Simulation summary

crystal & system & method & remark & mean static electronic polarizability [Å³] \\
\hline
gaseous BMe2(Me-amd) & name: (N,N'-dimethylacetamidinato)dimethylborane & ωB97M-V without VV10//ωB97X-D3(BJ) & not checked against measurements & 15.9 \\